DFT results

crystal, space group, case, functional, remark, result, experiment
La3Cu3Sb4, I-43d, under 6 GPa, DFT-PBEsol, -, onset energy of strong light absorption (abs. coeff. 10/μm) 1.124 eV; optical reflectance for 589 nm light 53.75 %; optical constant n at 589 nm 4.624; optical constant k at λ = 589 nm 2.892; optical constant n at 193 nm 1.219; optical constant k at λ = 193 nm 2.410, -
GaSeCl, Pmmn, -, HSE06+D3, -, onset energy of strong light absorption (abs. coeff. 10/μm) 3.231 eV; optical reflectance for 589 nm light 19.95 %; optical constant n at 589 nm 2.614; optical constant k at λ = 589 nm 0.043; optical constant n at 193 nm 2.327; optical constant k at λ = 193 nm 1.458, -
PbCd3S4, Pm, -, DFT (r2SCAN), -, onset energy of strong light absorption (abs. coeff. 10/μm) 2.629 eV; optical reflectance for 589 nm light 23.59 %; optical constant n at 589 nm 2.887; optical constant k at λ = 589 nm 0.063; optical constant n at 193 nm 1.905; optical constant k at λ = 193 nm 1.600, -
Ge2Bi2S5, P-3m1, biaxially strained by -1.2% in the (0001) plane, r2SCANh, -, onset energy of strong light absorption (abs. coeff. 10/μm) 1.786 eV; optical reflectance for 589 nm light 49.99 %; optical constant n at 589 nm 5.633; optical constant k at λ = 589 nm 1.029; optical constant n at 193 nm 0.826; optical constant k at λ = 193 nm 2.109, -
As2S3 (arsenic(III) sulfide), P21/m, -, r2SCANh, doubtful, onset energy of strong light absorption (abs. coeff. 10/μm) 1.594 eV; optical constant n at 589 nm 4.815; optical constant k at λ = 589 nm 2.333, As2S3 (amorphous): refractive index = 2.4 (infrared)
Y2Se3 (yttrium(III) selenide), P-3m1, "[1-100], [0001] shear strain component = +2.25%", DFT (LDA), -, onset energy of strong light absorption (abs. coeff. 10/μm) 2.083 eV; optical reflectance for 589 nm light 34.28 %; optical constant n at 589 nm 3.757; optical constant k at λ = 589 nm 0.487; optical constant n at 193 nm 1.690; optical constant k at λ = 193 nm 2.237, -
KVBr6, F-43m, -, evGW@r2SCAN, -, onset energy of strong light absorption (abs. coeff. 10/μm) 3.422 eV; optical reflectance for 589 nm light 15.57 %; optical constant n at 589 nm 2.304; optical constant k at λ = 589 nm 0.000; optical constant n at 193 nm 0.912; optical constant k at λ = 193 nm 0.726, -
InNbP2O8, C2/m, -, EV93, -, onset energy of strong light absorption (abs. coeff. 10/μm) 3.392 eV; optical reflectance for 589 nm light 12.01 %; optical constant n at 589 nm 2.060; optical constant k at λ = 589 nm 0.000; optical constant n at 193 nm 1.446; optical constant k at λ = 193 nm 0.855, -
ZnO, F-43m, +3.38% shear strain between [110] and [001], DD-RSH-CAM, "doubtful: differences from other cells or methods may come from unequal k-meshes, smearings or other settings", onset energy of strong light absorption (abs. coeff. 10/μm) 3.285 eV; optical reflectance for 589 nm light 11.94 %; optical constant n at 589 nm 2.056, "unstrained ZnO (wurtzite, P63mc): refractive index = 2.029 (one of two listed values)"
Ga8P4As3Sb, P3m1, -, hybrid DFT (HSE06), -, onset energy of strong light absorption (abs. coeff. 10/μm) 2.853 eV; optical reflectance for 589 nm light 31.51 %; optical constant n at 589 nm 3.557; optical constant k at λ = 589 nm 0.088; optical constant n at 193 nm 1.708; optical constant k at λ = 193 nm 3.014, -
cubic STO, -, "[001], [110] shear strain component = +3%", DFT-PBEsol, -, onset energy of strong light absorption (abs. coeff. 10/μm) 2.594 eV; optical reflectance for 589 nm light 23.98 %; optical constant n at 589 nm 2.919; optical constant k at λ = 589 nm 0.036; optical constant n at 193 nm 1.933; optical constant k at λ = 193 nm 0.746, unstrained SrTiO3 (Pm-3m): refractive index = 2.3977 (at 610 nm)
BaSb2Nb2O9, I4/mmm, -, rev-vdW-DF2, -, onset energy of strong light absorption (abs. coeff. 10/μm) 2.981 eV; optical reflectance for 589 nm light 25.11 %; optical constant n at 589 nm 3.008; optical constant k at λ = 589 nm 0.044; optical constant n at 193 nm 1.613; optical constant k at λ = 193 nm 1.598, -